DFT results

At the rev-vdW-DF2//r2SCAN+rVV10 level, the reaction [C4H9S]* + Hf(NMe2)4 → NMe2* + [C4H9S]Hf(NMe2)3 (Hf(NMe2)4 = tetrakis(dimethylamido)hafnium) at a full inhibitor layer of butanethiol (bound by BuSH → C4H9S* + ½ H2; 5.9 per nm²), less one molecule per cell, on Mo (110), bare (1.54 nm² supercell) (remark: not checked against measurements; from a constrained structure, not a true saddle) shows a transition-state energy relative to the separated reactants of 5.11 eV and an activation energy from the adsorbed state of 5.62 eV.
At the PBE0-D3(BJ) level, gaseous ZrCl3(OSiMe3) shows a total dipole moment of 3.60 D, a HOMO energy level of -8.73 eV, a computed HOMO–LUMO gap of 6.89 eV, a ZPE of 312.0 kJ mol⁻¹, a S° at T = 298 K of 531 J/(mol K) and an ω of the strongest IR band (harmonic) of 980 cm^-1.
According to LAK on r2SCAN geometries, an In atom (bonded to 5 O; 3.93 Å from the defect) at an O vacancy holding one H (charge -1; as H on metal; the missing O was bonded to 3 In and 1 Ga; nearest metals Ga at 1.3 Å, In at 1.7 Å, In at 2.6 Å, In at 2.6 Å and In at 3.7 Å) in amorphous ternary oxide containing indium and gallium in a mole ratio of 3 to 1 (remark: such values missed their lab check, which had only other elements; a learned potential made the glass; metals trap two of the electrons, and in HSE06 such forms are almost never as stable as charge +1) has a ¹¹⁵In C_Q of -151 MHz.
According to r2SCAN+rVV10, one H2O molecule in reduced-density amorphous SiO2 (most favorable site in one cell, center to nearest glass atom 2.69 Å before insertion, shortest contact after insertion 2.11 Å for H–O, no thermal motion) (remark: the glass is a bond-switching model) has a highest harmonic vibrational wavenumber of the guest in the rigid glass of 3830 cm^-1, a 2nd highest harmonic normal-mode frequency of the gas species with the glass network fixed of 3740 cm^-1, a rigid-host harmonic frequency ω of guest mode 3 (in descending order of frequency) of 1600 cm^-1, a 4th highest harmonic frequency from the guest-only partial Hessian of 450 cm^-1, a 5th highest harmonic frequency from the guest-only partial Hessian of 410 cm^-1 and a 6th highest harmonic frequency from the guest-only partial Hessian of 200 cm^-1.